Calculated properties

compound & symmetry & system & theory & result \\
\hline
tetragonal Co2NiAl & I4/mmm & (100) face, t_film = 3.6 Å & PBE & surface energy σ 2.10 J/m2 \\
monoclinic HfGe2Si3N8 & C2 & - & r2SCAN+rVV10 & theoretical maximum bandgap in the neighbourhood of the Fermi energy 2.550 eV; theoretical energy gap between occupied and unoccupied states 2.550 eV \\